Computed values

[PBEsol] Σ9 (221)[1-10] symmetric tilt grain boundary in face-centred cubic Cu with Bi replacing Cu at the boundary, 0 K tensile test normal to the grain boundary with no lateral cell relaxation, one Bi atom for every 0.39 nm² of boundary, 80-site bicrystal model measuring 5.1 Å in its narrowest direction with a boundary every 12 Å (remark: not checked against measurements; a rearranged structure's, as it gave way in part first, so it may depend much on the loading steps; usually a few % past an instability): ideal tensile strength (the highest normal stress) = 15.2 GPa
[HSE06 on r2SCAN geometries] hexagonal InP (space group P63mc), wurtzite-type, stretched along [10-10] with transverse and shear stresses relaxed to zero (remark: the same calculation in r2SCAN missed its lab check): ideal tensile strength (estimated at r2SCAN's peak strain) = 12.5 GPa